Computed values

ordered Sn₀.₁Ge₀.₉ (space group Cm, #8) by MACE-MPA-0 (machine-learned potential) (remark: without LO-TO splitting) → highest zone-center phonon 261 cm-1
Ir1 Ti5 (space group Cmmm, #65) by SOGGA → volume 15.6 Å³/atom